DFT results

| Formula | Case | Theory | Remark | C 1s core ionization energy (relative to the vacuum level of the surface with no adsorbate, calibrated using one experimental peak) [eV] |
|---|---|---|---|---|
| a-SiO₂ with OH coverage of 4.1 nm⁻² | C atom (in C5H9N2, which has no bond to the surface; bonded to H, C and N; one of 2 alike) of reacted 1,3-dimethylimidazol-2-ylidene (turned into C5H9N2 (with H from the slab, with no bond to the surface)), adsorbed at a surface density of 0.69 × 10¹⁴ per cm² | HSE06 ΔSCF on r²SCAN+rVV10 geometries | its lab check passed, but had no case like this; one small patch, and a learned potential made the glass; the surface is metastable, as it has a lower form; other products may be lower | 292.19 |